DFT results

PET-OMat-S (machine-learned potential) predicts that Sn₆Cu₃La₂ in I4mm, #107 has an incompressibility of 65 GPa. PET-OMat-S (machine-learned potential) gives NbTa₃N₄ in Imm2, #44 an incompressibility of 337 GPa. PET-OMat-S (machine-learned potential) predicts that Cu₂Au₉Mn in P4/mmm, #123 has an incompressibility of 133 GPa. DFT (PBEsol) predicts that Al₈Co₂Ni₂W₃Ru in Fmmm, #69 has an incompressibility of 188 GPa. MACE-MPA-0 (machine-learned potential) predicts that NiCo₂Zr₃Si₃ in P3m1, #156 has an incompressibility of 134 GPa. DFT (PBEsol) predicts that AuMn₃W₂ in P6₃/mmc, #194 has an incompressibility of 295 GPa. rVV10 gives C₄H₄I₂HgN₂ in C2/c, #15 an incompressibility of 12 GPa. As measured, Sb (R-3m) has a bulk modulus of 40.4 GPa (piston-cylinder compression). rVV10 predicts that antimony in C2/m, #12 has an incompressibility of 34 GPa. MACE-MPA-0 (machine-learned potential) predicts that Sn₂LaNaO₆ in P4/mmm, #123 has an incompressibility of 153 GPa. SevenNet-0 (machine-learned potential) gives RuIn3 in P42/mnm an incompressibility of 72 GPa. DFT (PBEsol) predicts that ZnSb₂SeSCl₂ in Cm, #8 has an incompressibility of 24 GPa. r2SCAN+D3(BJ) predicts that C₂N₂Se₃ in Pnma, #62 (constrained to the C₂N₂S₃ lattice) has an incompressibility of 26 GPa. PET-OMAD-S (machine-learned potential) predicts that Ba₆As₃P in Cm, #8 has an incompressibility of 32 GPa. DFT (LDA) gives CaCsP in P4/nmm, #129 an incompressibility of 28 GPa. MACE-MPA-0 (machine-learned potential) predicts that Ni₂Cr₂C in R3̄m, #166 has an incompressibility of 178 GPa. vdW-DF3-opt2 predicts that InFeRuTa in F4̄3m, #216 has an incompressibility of 224 GPa. DFT (PBEsol) gives AlTi₂ in Cmcm, #63 an incompressibility of 120 GPa. hybrid DFT (HSE06) predicts that V₂ZnCaO₇ in C2, #5 has an incompressibility of 91 GPa. hybrid DFT (HSE06) gives Ga₅PdRu₄ in P4/mmm, #123 an incompressibility of 210 GPa. MACE-MPA-0 (machine-learned potential) predicts that Cu₄Co₂Al in P1, #1 has an incompressibility of 143 GPa. HSEsol gives In₂Al₂BaO₇ in P6₃/m, #176 (P = 4.5 GPa) an incompressibility of 167 GPa. DFT (LDA) gives Mn4Co3Pd in P4/mmm (remark: doubtful: it relaxed to a cell whose proportions differ from the given one's by over 8%) an incompressibility of 188 GPa. GFN1-xTB (tight binding) gives Ag₁₅Pt in P6̄m2, #187 an incompressibility of 118 GPa. DFT (PBEsol) predicts that Ga₃N₂As in I4̄m2, #119 has an incompressibility of 127 GPa.